LiLa3GeS7 (P63): calculated and measured properties

### Density
| source | value | notes |
|---|---|---|
| r2SCAN | 4.37 g/cm³ | calculated |
| r2SCAN+rVV10 | 4.44 g/cm³ | calculated |
| lab | 4.442 g/cm³ | hexagonal, X-ray density |

### Band gap
| source | value | notes |
|---|---|---|
| r2SCAN+rVV10 | 2.28 eV | calculated |
| HSE06 | 2.82 eV | calculated |
| r2SCAN | 2.33 eV | calculated |
| lab | 3.02 eV | hexagonal |